| Crystal | System | Functional | Ionization energy [eV] |
|---|---|---|---|
| hafnium titanium tin sulfide HfTiSnS6 | neutral antisite Ti on the Hf sublattice (Ti_Hf) in a sheet, 36-atom simulation cell | HISS+SOC | 7.4 |